crystal; space group; theory; remark; excess enthalpy over a mechanical mixture of I4̄ Cd₅STe₄ and I4̄ Cd₅SSe₄ [meV per atom]
Cd₅STe₂Se₂; P1; WC; doubtful: it includes the strain energy of another functional's geometry; 5.243